Bi₄SnTe₇ (P-3m1, No. 164), negative charge carriers (e⁻)
functional: r²SCAN + SOC
remark: The undoped crystal's own electrons and holes change the coefficient by 10 μV/K or more up to 10¹⁹ per cm³ at 300 K, up to 10²⁰ at 600 K and up to 10²⁰ at 900 K, and the second set's often at heavier doping and lower temperature too. Those values, of which some even have their sign reversed, hang on the gap, and on giving electrons and holes the same relaxation time. r2SCAN usually makes a gap too narrow. HSE06 gives these bands a gap of 0.06 eV
thermopower at 600 K for a doping level of 1e+18 cm⁻³: 9 μV/K
thermopower at 600 K for a doping level of 1e+19 cm⁻³: -12 μV/K

YWC₂ (Pnma, No. 62), holes
functional: HSE06 + SOC
thermopower at 600 K for a doping level of 1e+18 cm⁻³: 1 μV/K
thermopower at 600 K for a doping level of 1e+19 cm⁻³: 1 μV/K
thermopower at 600 K for a doping level of 1e+20 cm⁻³: 1 μV/K
thermopower at 600 K for a doping level of 1e+21 cm⁻³: 1 μV/K

LaTe₃ (Cmcm, No. 63), negative charge carriers (e⁻)
functional: HSE06 + SOC
thermopower at 600 K for a doping level of 1e+18 cm⁻³: 0 μV/K
thermopower at 600 K for a doping level of 1e+19 cm⁻³: 0 μV/K
thermopower at 600 K for a doping level of 1e+20 cm⁻³: 0 μV/K
thermopower at 600 K for a doping level of 1e+21 cm⁻³: 0 μV/K

BaGaAlS₄ (P4/nbm, No. 125), holes
functional: HSE06 + SOC
thermopower at 600 K for a doping level of 1e+18 cm⁻³: 686 μV/K
thermopower at 600 K for a doping level of 1e+19 cm⁻³: 488 μV/K
thermopower at 600 K for a doping level of 1e+20 cm⁻³: 294 μV/K
thermopower at 600 K for a doping level of 1e+21 cm⁻³: 116 μV/K

Mg15ZnO16 (P4/mmm), holes
functional: HSE06 + SOC
thermopower at 600 K for a doping level of 1e+18 cm⁻³: 788 μV/K
thermopower at 600 K for a doping level of 1e+19 cm⁻³: 590 μV/K
thermopower at 600 K for a doping level of 1e+20 cm⁻³: 393 μV/K
thermopower at 600 K for a doping level of 1e+21 cm⁻³: 205 μV/K

La₂SiO₄(CO₃) (P-1, No. 2), negative charge carriers (e⁻)
functional: HSE06 + SOC
thermopower at 600 K for a doping level of 1e+18 cm⁻³: -720 μV/K
thermopower at 600 K for a doping level of 1e+19 cm⁻³: -522 μV/K
thermopower at 600 K for a doping level of 1e+20 cm⁻³: -324 μV/K
thermopower at 600 K for a doping level of 1e+21 cm⁻³: -123 μV/K

Ba₃Ta₂S₈ (P2/m, No. 10), negative charge carriers (e⁻)
functional: HSE06 + SOC
thermopower at 600 K for a doping level of 1e+21 cm⁻³: -18 μV/K

InTeS (P2₁/c, No. 14), negative charge carriers (e⁻)
functional: r²SCAN + SOC
remark: The undoped crystal's own electrons and holes change the coefficient by 10 μV/K or more up to 10¹⁹ per cm³ at 300 K, up to 10²⁰ at 600 K and up to 10²⁰ at 900 K, and the second set's often at heavier doping and lower temperature too. Those values, of which some even have their sign reversed, hang on the gap, and on giving electrons and holes the same relaxation time. r2SCAN usually makes a gap too narrow. HSE06 gives these bands a gap of 0.46 eV
thermopower at 600 K for a doping level of 1e+18 cm⁻³: 24 μV/K
thermopower at 600 K for a doping level of 1e+19 cm⁻³: -22 μV/K

fibrous red P (P-1), electrons
functional: r²SCAN + SOC
thermopower at 600 K for a doping level of 1e+21 cm⁻³: -124 μV/K

LuTe₃ (Cmcm, No. 63), negative charge carriers (e⁻)
functional: r²SCAN + SOC
remark: The undoped crystal's own electrons and holes change the coefficient by 10 μV/K or more up to 10²¹ per cm³ at 300 K, up to 10²¹ at 600 K and up to 10²¹ at 900 K, and the second set's often at heavier doping and lower temperature too. Those values hang on the overlap, and on giving electrons and holes the same relaxation time. r2SCAN can close a real gap
thermopower at 600 K for a doping level of 1e+21 cm⁻³: -4 μV/K

RbVO3 (Pbcm), holes
functional: HSE06 + SOC
remark: The holes are so heavy that they may hop rather than move in bands, which the calculation assumes
thermopower at 600 K for a doping level of 1e+18 cm⁻³: 859 μV/K
thermopower at 600 K for a doping level of 1e+19 cm⁻³: 660 μV/K
thermopower at 600 K for a doping level of 1e+20 cm⁻³: 462 μV/K
thermopower at 600 K for a doping level of 1e+21 cm⁻³: 264 μV/K

SrCu2O4 (I41/a), holes
functional: HSE06 + SOC
remark: The holes are so heavy that they may hop rather than move in bands, which the calculation assumes
thermopower at 600 K for a doping level of 1e+18 cm⁻³: 892 μV/K
thermopower at 600 K for a doping level of 1e+19 cm⁻³: 693 μV/K
thermopower at 600 K for a doping level of 1e+20 cm⁻³: 495 μV/K
thermopower at 600 K for a doping level of 1e+21 cm⁻³: 295 μV/K

LaAgSb₂ (P4/nmm, No. 129), holes
functional: r²SCAN + SOC
remark: The undoped crystal's own electrons and holes change the coefficient by 10 μV/K or more up to 10²¹ per cm³ at 300 K, up to 10²¹ at 600 K and up to 10²¹ at 900 K, and the second set's often at heavier doping and lower temperature too. Those values, of which some even have their sign reversed, hang on the overlap, and on giving electrons and holes the same relaxation time. r2SCAN can close a real gap
thermopower at 600 K for a doping level of 1e+18 cm⁻³: -28 μV/K
thermopower at 600 K for a doping level of 1e+19 cm⁻³: -28 μV/K
thermopower at 600 K for a doping level of 1e+20 cm⁻³: -31 μV/K

Sr₂BiGaO₆ (I4/m, No. 87), holes
functional: HSE06 + SOC
thermopower at 600 K for a doping level of 1e+18 cm⁻³: 827 μV/K
thermopower at 600 K for a doping level of 1e+19 cm⁻³: 628 μV/K
thermopower at 600 K for a doping level of 1e+20 cm⁻³: 431 μV/K
thermopower at 600 K for a doping level of 1e+21 cm⁻³: 236 μV/K

BaCu2O2 (I41/amd), holes
functional: HSE06 + SOC
thermopower at 600 K for a doping level of 1e+18 cm⁻³: 696 μV/K
thermopower at 600 K for a doping level of 1e+19 cm⁻³: 498 μV/K
thermopower at 600 K for a doping level of 1e+20 cm⁻³: 304 μV/K
thermopower at 600 K for a doping level of 1e+21 cm⁻³: 135 μV/K

BaNb₂O₃(PO₄)₂ (R-3c, No. 167), holes
functional: HSE06 + SOC
remark: The holes are so heavy that they may hop rather than move in bands, which the calculation assumes
thermopower at 600 K for a doping level of 1e+18 cm⁻³: 805 μV/K
thermopower at 600 K for a doping level of 1e+19 cm⁻³: 607 μV/K
thermopower at 600 K for a doping level of 1e+20 cm⁻³: 410 μV/K
thermopower at 600 K for a doping level of 1e+21 cm⁻³: 217 μV/K